DFT results

[r2SCAN+rVV10] w-ZnO(0001) parallel-plate capacitor (NiAl(110) plates, shorted, V = 0), 8 cation planes thick, CsCl-type NiAl strained to fit the film, abrupt single-domain model, at the interface that the polarization points toward (remark: not checked against measurements): areal density of contacts between zinc in the film and nickel in the electrode = 11.1 per nm², minimum d(Zn–Ni) across the interface (film Zn, electrode Ni) = 2.46 angstrom, average Zn(film)–Ni(electrode) contact distance = 2.59 angstrom, areal density of contacts between zinc in the film and aluminum in the electrode = 11.1 per nm², minimum d(Zn–Al) across the interface (film Zn, electrode Al) = 2.73 angstrom, average Zn(film)–Al(electrode) contact distance = 2.79 angstrom
[r2SCAN on r2SCAN+rVV10 geometries] O-covered Ir(111) (0.25 ML, fcc sites, 2×2), surface O atom (bonded to Ir, and to C of the adsorbate; 0.9 Å above the adsorbate-free surface's top heavy atom) beside intact adsorbed CF3, adsorbed at a surface density of 0.98 × 10¹⁴ per cm² (remark: a bond of the surface opens): Bader charge on O in the ground state = -1.15 e, net Bader charge of the core-ionized oxygen atom, core-hole charge included = -0.70 e
[r2SCAN-D4//ωB97X-D3(BJ)] gas-phase silylation Pt(CH3)3Cp + SiH4 → Pt(SiH3)(CH3)2Cp + CH4 (remark: not checked against measurements; part of the path wasn't followed, so the barrier may be higher; a lower saddle may exist; one step's saddle wasn't found in DFT): ΔH_TS (298 K, singlet, step 1 of 2, vs. separated reactants) = 111.9 kJ/mol
[HISS] anatase titania in I41/amd, nitrogen on the oxygen site, net magnetization 1 μB (q = +2), 0 μB (q = +1), metastable geometry for q = +1 (remark: one charge is never the lowest (negative U); it has rearranged away from the named sites; this method missed its lab check): ε(+2/+1) − E_v = 3.49 eV, E_c − ε(+2/+1) = 0.98 eV
[optB88-vdW on rev-vdW-DF2 geometries] clean hexagonal La2O3(0001) slab, ordered monolayer of the carboxylic acid C9H18O2 (R-COOH → RCOO* + H*, R = octyl, H* on a surface anion), grafting density 4.99 molecules/nm², 2 per simulation cell (remark: this kind of calculation missed its lab check; such changes were mostly too negative; includes a rearrangement of the surface): work function change upon coating (vacuum level shift, no band bending) = -0.51 eV
[HSE06-D3//r2SCAN+rVV10] WF6 on 1 ML Cl-capped Ge(111) (one Cl atop each top Ge), molecular adsorbate, areal density 0.80 nm⁻² (remark: not checked against measurements): electronic adsorption energy ΔE_ads, exothermic negative = -0.25 eV
[PBE0-D3(BJ) on r2SCAN+rVV10 geometries] a-Si4O5N2, reaction Si-O + HBr → Si-Br + H-O of one molecule with one Si-O bond, attack on Si bonded to 3 O and 1 N, cleaving one typical 1.61 Å bond to O that bridges 2 Si at 149° (remark: a learned potential made the glass; the attacked bond doesn't fully break): computed HOMO–LUMO gap of the transition-state cell at Γ = 5.69 eV, computed cell bandgap at the Γ point after the reaction = 5.97 eV
[HSE06 on r2SCAN geometries] a-In-Zn-O (cation ratio In:Zn = 1:5), O atom (bonded to 4 Zn; 3.17 Å from the defect) at an O vacancy holding two H (charge +2; as one H on metal and a hydroxyl; the missing O was bonded to 4 Zn; nearest metals Zn at 1.9 Å, Zn at 2.0 Å, Zn at 2.2 Å, Zn at 2.4 Å and Zn at 2.7 Å) (remark: such values missed their lab check; a learned potential made the glass): ¹⁷O quadrupolar coupling constant C_Q = 3.25 MHz